Calculated properties

Crystal	System	Theory	Remark	Nuclear quadrupole coupling constant C_Q of ¹⁷O [MHz]
amorphous Ga-Zn oxide (Ga:Zn = 1:1)	O atom (bonded to 2 Ga and 2 Zn; 2.85 Å from the defect) at an O vacancy holding one H (charge +1; as H on metal; the missing O was bonded to 1 Ga and 2 Zn; nearest metals Ga at 1.7 Å, Zn at 2.0 Å, Zn at 2.2 Å, Zn at 2.9 Å and Zn at 3.8 Å)	HSE06 on r²SCAN geometries	such values missed their lab check; a learned potential made the glass	3.36